DFT results

| formula | case | theory | remark | most negative segregation energy among the sites, from the most stable site in bulk Cu (negative = attractive) [eV] |
|---|---|---|---|---|
| Co at the Σ27 (115)[1-10] symmetric tilt grain boundary in fcc Cu | solute concentration per unit boundary area: 1.0 nm⁻² | r²SCAN | this method missed its lab check; may depend on the cell's size; the solute's site lies off the boundary plane | -0.02 |